r²SCAN+rVV10 gives the reaction Hf(NEtMe)4 → Hf(NEtMe)3* + NEtMe* (Hf(NEtMe)4 = tetrakis(ethylmethylamido)hafnium) at a full inhibitor layer of butanal (bound by butanal → C4H7O* + ½ H2; 3.8 per nm²), less one molecule per cell, on clean Ru(0001) surface (1.57 nm² supercell) an interatomic distance between the reacting hafnium and nitrogen atoms at the transition state of 3.30 Å and an interatomic distance between the reacting nitrogen and ruthenium atoms at the transition state of 2.09 Å.